DFT results

Within PBE, ScTiAl$_4$Si$_2$ (P$\bar{4}$m2) (no spin) is found to have a density of 3.39 g/cm³, a cohesive energy of 4.43 eV/atom and a states at Fermi level of 0.25 per eV per atom. Within r²SCAN+rVV10, MgBePH (P3m1) is found to have a net moment of 0.0 μB per atom. Within r²SCANh, KNaNb$_2$O$_6$ (R3) is found to have a computed least direct gap of 5.39 eV, a density of 4.11 g/cm³ and an energy above competing phases of 31 meV/atom. Experiment gives K0.5Na0.5NbO3 (alloy, monoclinic perovskite) a density of 4.54 g/cm³ (ceramic, X-ray density, X-ray diffraction). Within r²SCAN+rVV10, RaBa2Sb2 (P-3m1) is found to have a net moment of 0.0 μB per atom. Ag$_4$BeF$_4$ (I$\bar{4}$2m) was studied in HSE06, where its volume equals 16 Å³ per atom. N$_2$S$_4$O$_4$ (P1) was studied in r²SCAN+D4, where its lattice energy equals 149.1 kJ/mol. Within r2SCAN, Li13Ni2N5 (P6/mmm) is found to have an energy of formation of -0.4 eV per atom. Ba$_2$LuTaO$_6$ (Fm$\bar{3}$m) was studied in HSE06, where its computed least direct gap equals 5.07 eV, its density equals 8.19 g/cm³ and its energy above competing phases equals -89 meV/atom. Within r²SCAN+U, Au$_2$V$_2$F$_{15}$ (P$\bar{1}$) is found to have a density of 4.36 g/cm³. Within r2SCAN, RhIrO$_4$ (I4$_1$md) is found to have an energy of formation of -1.0 eV per atom. Within r²SCAN+U, Sr$_2$CoOsO$_6$ (P$\bar{1}$) is found to have an energy of formation of -2.2 eV per atom. Within r²SCAN+D4, (C$_4$N$_2$Cl$_4$)(Cl$_2$) (P2/m) is found to have an energy of formation of 0.0 eV per atom. Within HSE06, NaTlSeS$_2$ (Cmc2$_1$) is found to have a computed least direct gap of 1.23 eV. NaInPo$_2$ (I$\bar{4}$2d) was studied in r²SCAN+rVV10, where its net moment equals 0.0 μB per atom. Within r2SCAN, CaIr$_3$In$_4$ (P4/mmm) is found to have a shear modulus of 28 GPa and a Young's modulus of 77 GPa. NiMnS$_2$ (R$\bar{3}$m) was studied in r2SCAN, where its volume equals 15 Å³ per atom.